DFT results

| crystal | space group | functional | remark | result | experimental value |
|---|---|---|---|---|---|
| Au2Sn2O3 | Pm | r2SCAN+rVV10 | - | cell volume per atom 14 Å³/atom | - |
| Zr2OsIrSb (zirconium osmium iridium antimonide) | P3m1, #156 | r2SCAN | - | shear modulus G 79.7 GPa; Young's modulus 208 GPa | - |
| WMo2N3 (tungsten molybdenum nitride) | P3m1, #156 | r2SCAN | - | calculated band gap 0.0 eV | - |
| Ag6O(SeO3)2 | R-3m, #166 | HSE06 | - | net magnetization 0.0 μB/atom | - |
| Tm3Y13O24 (thulium yttrium oxide) | P1, #1 | HSE06 | 4f levels left out | calculated minimum direct band gap 5.62 eV | - |
| W6TcSi2 (tungsten technetium silicide) | I4/mmm, #139 | r2SCAN | - | cell volume per atom 15 Å³/atom | - |
| SbTeI | C2/m, #12 | G0W0 with spin-orbit coupling | - | calculated band gap 1.3 eV | SbTeI (phase not stated): optical gap = 1.28 eV (in the basal plane, light polarised E perpendicular to c) |
| La2FeS4 (lanthanum iron sulfide) | P2_1/m, #11 | r2SCAN+rVV10 | - | enthalpy of formation -2.0 eV/atom | - |
| Lu3Fe2Si3 (lutetium iron silicide) | Cmcm, #63 | r2SCAN | - | enthalpy of formation -0.6 eV/atom | - |
| ordered Cd0.5Zn0.5BAs2 | I-42m, #121 | r2SCAN+rVV10 | - | cell volume per atom 18 Å³/atom | - |
| Sr8Ti5Re3O24 | P4/m | r2SCAN+U | - | enthalpy of formation -3.1 eV/atom | - |
| AlZrMoS5 | R3m | r2SCAN+rVV10 | - | crystallographic density Dx 3.95 g/cm^3; energy above the convex hull of competing phases 26 meV per atom; energy of cohesion 5.22 eV/atom; density of states at the Fermi energy 0.17 per eV per atom | - |
| ScFe2 | Fd-3m | r2SCAN | - | shear modulus G 65 GPa; Young's modulus 164 GPa | - |
| Co3Ga intermetallic | P4/mmm, #123 | r2SCAN | - | calculated band gap 0.0 eV | - |
| Nb2Fe intermetallic | Cmcm, #63 | r2SCAN | - | cell volume per atom 16 Å³/atom | - |
| ZnInPTe | Pmn2_1, #31 | r2SCAN+rVV10 | - | enthalpy of formation -0.4 eV/atom | - |